First-principles data

Hf4Os5Al [P4/mmm] / G₀W₀@r2SCAN / excited-electron lifetime at 2 eV from one-shot GW 25.0 fs / electron IMFP at 2 eV (G0W0) 9.8 nm / electron IMFP at 5 eV (G0W0) 2.1 nm / hot-hole lifetime at 2 eV (G0W0) 11.2 fs / inelastic scattering length of holes at 2 eV in the G0W0 approximation 3.6 nm
Sc4SiN3 [P63/mmc] / G₀W₀@r2SCAN / excited-electron lifetime at 2 eV from one-shot GW 6.3 fs / electron IMFP at 2 eV (G0W0) 1.9 nm / electron IMFP at 5 eV (G0W0) 0.4 nm / hot-hole lifetime at 2 eV (G0W0) 15.5 fs / inelastic scattering length of holes at 2 eV in the G0W0 approximation 3.5 nm
Pd3Pb2Te2 [Pmmn] / G₀W₀@r2SCAN / excited-electron lifetime at 2 eV from one-shot GW 8.6 fs / electron IMFP at 2 eV (G0W0) 3.8 nm / electron IMFP at 5 eV (G0W0) 1.7 nm / hot-hole lifetime at 2 eV (G0W0) 8.6 fs / inelastic scattering length of holes at 2 eV in the G0W0 approximation 1.18 nm
ZrTa2N [P4/nmm] / G₀W₀@r2SCAN / excited-electron lifetime at 2 eV from one-shot GW 6.6 fs / electron IMFP at 2 eV (G0W0) 3.6 nm / electron IMFP at 5 eV (G0W0) 0.7 nm / hot-hole lifetime at 2 eV (G0W0) 3.6 fs / inelastic scattering length of holes at 2 eV in the G0W0 approximation 1.09 nm
Y5AlTe4 [I4/m] / G₀W₀@r2SCAN / excited-electron lifetime at 2 eV from one-shot GW 5.1 fs / electron IMFP at 2 eV (G0W0) 1.6 nm / electron IMFP at 5 eV (G0W0) 0.57 nm
Co3Ge2Si [P1] / G₀W₀@r2SCAN / excited-electron lifetime at 2 eV from one-shot GW 6.5 fs / electron IMFP at 2 eV (G0W0) 2.1 nm / electron IMFP at 5 eV (G0W0) 1.8 nm / hot-hole lifetime at 2 eV (G0W0) 2.8 fs / inelastic scattering length of holes at 2 eV in the G0W0 approximation 0.38 nm
ZrPd6Zn [P4/mmm] / G₀W₀@r2SCAN / excited-electron lifetime at 2 eV from one-shot GW 13.4 fs / electron IMFP at 2 eV (G0W0) 3.1 nm / electron IMFP at 5 eV (G0W0) 2.0 nm / hot-hole lifetime at 2 eV (G0W0) 4.6 fs / inelastic scattering length of holes at 2 eV in the G0W0 approximation 0.9 nm
BaAg6Ge2 [P4/mmm] / G₀W₀@r2SCAN / excited-electron lifetime at 2 eV from one-shot GW 10.6 fs / electron IMFP at 2 eV (G0W0) 8.1 nm / electron IMFP at 5 eV (G0W0) 2.0 nm / hot-hole lifetime at 2 eV (G0W0) 5.7 fs / inelastic scattering length of holes at 2 eV in the G0W0 approximation 3.4 nm
Ba2Ag3In2 [Cmcm] / G₀W₀@r2SCAN / excited-electron lifetime at 2 eV from one-shot GW 4.4 fs / electron IMFP at 2 eV (G0W0) 1.6 nm / electron IMFP at 5 eV (G0W0) 0.6 nm / hot-hole lifetime at 2 eV (G0W0) 4.0 fs / inelastic scattering length of holes at 2 eV in the G0W0 approximation 1.5 nm
Nb4As3 [Cmcm] / G₀W₀@r2SCAN / excited-electron lifetime at 2 eV from one-shot GW 6.0 fs / electron IMFP at 2 eV (G0W0) 1.2 nm / electron IMFP at 5 eV (G0W0) 0.38 nm / hot-hole lifetime at 2 eV (G0W0) 8.3 fs / inelastic scattering length of holes at 2 eV in the G0W0 approximation 1.5 nm
Y2Ni3Rh [R-3m] / G₀W₀@r2SCAN / excited-electron lifetime at 2 eV from one-shot GW 6.8 fs / electron IMFP at 2 eV (G0W0) 1.6 nm / electron IMFP at 5 eV (G0W0) 0.7 nm / hot-hole lifetime at 2 eV (G0W0) 2.8 fs / inelastic scattering length of holes at 2 eV in the G0W0 approximation 0.5 nm
YNi2Ga2 [I4/mmm], start: r²SCAN / G₀W₀@r2SCAN / excited-electron lifetime at 2 eV from one-shot GW 5.0 fs / electron IMFP at 2 eV (G0W0) 3.8 nm / hot-hole lifetime at 2 eV (G0W0) 3.6 fs / inelastic scattering length of holes at 2 eV in the G0W0 approximation 0.5 nm / electron IMFP at 5 eV (G0W0) 0.8 nm
La4Sb3S [P2/c] / G₀W₀@r2SCAN / excited-electron lifetime at 2 eV from one-shot GW 9.1 fs / electron IMFP at 2 eV (G0W0) 0.3 nm / electron IMFP at 5 eV (G0W0) 0.5 nm / hot-hole lifetime at 2 eV (G0W0) 8.8 fs / inelastic scattering length of holes at 2 eV in the G0W0 approximation 1.67 nm
SrPtCd [Pnma] / G₀W₀@r2SCAN / excited-electron lifetime at 2 eV from one-shot GW 5.1 fs / electron IMFP at 2 eV (G0W0) 2.0 nm / electron IMFP at 5 eV (G0W0) 0.7 nm / hot-hole lifetime at 2 eV (G0W0) 13.2 fs / inelastic scattering length of holes at 2 eV in the G0W0 approximation 1.6 nm
Ti3Ni4Zn [R-3m], start: r²SCAN / G₀W₀@r2SCAN / excited-electron lifetime at 2 eV from one-shot GW 3.3 fs / electron IMFP at 2 eV (G0W0) 0.6 nm / hot-hole lifetime at 2 eV (G0W0) 5.2 fs / inelastic scattering length of holes at 2 eV in the G0W0 approximation 0.6 nm / electron IMFP at 5 eV (G0W0) 0.8 nm
BiPtTe [P213] / G₀W₀@r2SCAN / excited-electron lifetime at 2 eV from one-shot GW 8.8 fs / electron IMFP at 2 eV (G0W0) 3.24 nm / electron IMFP at 5 eV (G0W0) 1.3 nm / hot-hole lifetime at 2 eV (G0W0) 10.9 fs / inelastic scattering length of holes at 2 eV in the G0W0 approximation 2.9 nm
D024 ZrPt3 [P63/mmc] / G₀W₀@r2SCAN / excited-electron lifetime at 2 eV from one-shot GW 17.9 fs / electron IMFP at 2 eV (G0W0) 4.7 nm / electron IMFP at 5 eV (G0W0) 1.0 nm / hot-hole lifetime at 2 eV (G0W0) 12.6 fs / inelastic scattering length of holes at 2 eV in the G0W0 approximation 3.6 nm
PdPt4Sb2 [P4/mmm] / G₀W₀@r2SCAN / excited-electron lifetime at 2 eV from one-shot GW 8.8 fs / electron IMFP at 2 eV (G0W0) 7.3 nm / electron IMFP at 5 eV (G0W0) 2.16 nm / hot-hole lifetime at 2 eV (G0W0) 8.8 fs / inelastic scattering length of holes at 2 eV in the G0W0 approximation 2.2 nm
Ba3Ga3Si [Imm2] / G₀W₀@r2SCAN / excited-electron lifetime at 2 eV from one-shot GW 3.5 fs / electron IMFP at 2 eV (G0W0) 1.3 nm / electron IMFP at 5 eV (G0W0) 0.6 nm / hot-hole lifetime at 2 eV (G0W0) 2.1 fs / inelastic scattering length of holes at 2 eV in the G0W0 approximation 0.6 nm
La3Bi2Se [Immm], start: r²SCAN / G₀W₀@r2SCAN / excited-electron lifetime at 2 eV from one-shot GW 4.3 fs / electron IMFP at 2 eV (G0W0) 0.3 nm / hot-hole lifetime at 2 eV (G0W0) 8.4 fs / inelastic scattering length of holes at 2 eV in the G0W0 approximation 2.31 nm / electron IMFP at 5 eV (G0W0) 0.5 nm
half-Heusler MgPdSb [F-43m] / G₀W₀@r2SCAN / excited-electron lifetime at 2 eV from one-shot GW 11.6 fs / electron IMFP at 2 eV (G0W0) 6.1 nm / electron IMFP at 5 eV (G0W0) 2.5 nm / hot-hole lifetime at 2 eV (G0W0) 4.9 fs / inelastic scattering length of holes at 2 eV in the G0W0 approximation 3.0 nm
NiSi2 (nickel disilicide) [Fm-3m] / G₀W₀@r2SCAN / excited-electron lifetime at 2 eV from one-shot GW 10.6 fs / electron IMFP at 2 eV (G0W0) 8.9 nm / electron IMFP at 5 eV (G0W0) 4.1 nm / hot-hole lifetime at 2 eV (G0W0) 13.1 fs / inelastic scattering length of holes at 2 eV in the G0W0 approximation 8.99 nm
H-phase Ti2AlC / G₀W₀@r2SCAN / excited-electron lifetime at 2 eV from one-shot GW 6.6 fs / electron IMFP at 2 eV (G0W0) 1.7 nm / electron IMFP at 5 eV (G0W0) 0.5 nm / hot-hole lifetime at 2 eV (G0W0) 6.3 fs / inelastic scattering length of holes at 2 eV in the G0W0 approximation 2.7 nm
Sc2RhGa [P4/mmm] / G₀W₀@r2SCAN / excited-electron lifetime at 2 eV from one-shot GW 6.4 fs / electron IMFP at 2 eV (G0W0) 1.52 nm / electron IMFP at 5 eV (G0W0) 0.5 nm / hot-hole lifetime at 2 eV (G0W0) 7.0 fs / inelastic scattering length of holes at 2 eV in the G0W0 approximation 2.9 nm
C54 titanium digermanide / G₀W₀@r2SCAN / excited-electron lifetime at 2 eV from one-shot GW 8.4 fs / electron IMFP at 2 eV (G0W0) 2.2 nm / electron IMFP at 5 eV (G0W0) 0.9 nm / hot-hole lifetime at 2 eV (G0W0) 7.8 fs / inelastic scattering length of holes at 2 eV in the G0W0 approximation 4.3 nm
theta-dinickel silicide / G₀W₀@r2SCAN / excited-electron lifetime at 2 eV from one-shot GW 8.5 fs / electron IMFP at 2 eV (G0W0) 5.7 nm / electron IMFP at 5 eV (G0W0) 2.2 nm / hot-hole lifetime at 2 eV (G0W0) 3.7 fs / inelastic scattering length of holes at 2 eV in the G0W0 approximation 0.5 nm
LiSc2Ir [Fm-3m] / G₀W₀@r2SCAN / excited-electron lifetime at 2 eV from one-shot GW 5.4 fs / electron IMFP at 2 eV (G0W0) 1.1 nm / electron IMFP at 5 eV (G0W0) 0.4 nm / hot-hole lifetime at 2 eV (G0W0) 4.8 fs / inelastic scattering length of holes at 2 eV in the G0W0 approximation 1.5 nm
Rh3In2S2 [R-3m] / G₀W₀@r2SCAN / excited-electron lifetime at 2 eV from one-shot GW 5.2 fs / electron IMFP at 2 eV (G0W0) 2.3 nm / electron IMFP at 5 eV (G0W0) 1.3 nm / hot-hole lifetime at 2 eV (G0W0) 3.1 fs / inelastic scattering length of holes at 2 eV in the G0W0 approximation 0.71 nm
Ti3C2N [Immm] / G₀W₀@r2SCAN / excited-electron lifetime at 2 eV from one-shot GW 9.1 fs / electron IMFP at 2 eV (G0W0) 3.0 nm / electron IMFP at 5 eV (G0W0) 1.0 nm / hot-hole lifetime at 2 eV (G0W0) 16.5 fs / inelastic scattering length of holes at 2 eV in the G0W0 approximation 9.9 nm
Sc3TlB [Pm-3m] / G₀W₀@r2SCAN / excited-electron lifetime at 2 eV from one-shot GW 6.43 fs / electron IMFP at 2 eV (G0W0) 1.2 nm / electron IMFP at 5 eV (G0W0) 0.3 nm / hot-hole lifetime at 2 eV (G0W0) 1.9 fs / inelastic scattering length of holes at 2 eV in the G0W0 approximation 0.9 nm
anti-NiAs-type rhodium monoboride / G₀W₀@r2SCAN / excited-electron lifetime at 2 eV from one-shot GW 11.7 fs / electron IMFP at 2 eV (G0W0) 10.1 nm / electron IMFP at 5 eV (G0W0) 1.8 nm / hot-hole lifetime at 2 eV (G0W0) 19.5 fs / inelastic scattering length of holes at 2 eV in the G0W0 approximation 5.5 nm
TcRu3 [P63/mmc] / G₀W₀@r2SCAN / excited-electron lifetime at 2 eV from one-shot GW 7.0 fs / electron IMFP at 2 eV (G0W0) 2.3 nm / electron IMFP at 5 eV (G0W0) 1.81 nm / hot-hole lifetime at 2 eV (G0W0) 7.7 fs / inelastic scattering length of holes at 2 eV in the G0W0 approximation 2.8 nm